1. amorphous oxide with a metal composition of In:Ga:Zn = 5:1:3, In atom (bonded to 6 O; 2.84 Å from the defect) at an O vacancy holding two H (charge +2; as one H on metal and a hydroxyl; the missing O was bonded to 3 In and 1 Zn; nearest metals In at 2.1 Å, In at 2.1 Å, In at 2.6 Å, Zn at 2.7 Å and In at 3.6 Å): DFT (r2SCAN) (remark: not checked against measurements; a learned potential made the glass; includes a lasting rearrangement of the glass; without the cell's charged background, about 0.2 eV higher per unit of positive charge; with the core hole its sign may differ) initial-state In 1s binding-energy shift (relative to its element's mean in the defect-free film) -0.02 eV, initial-state In 1s binding-energy shift (relative to the same atom without the defect) 0.21 eV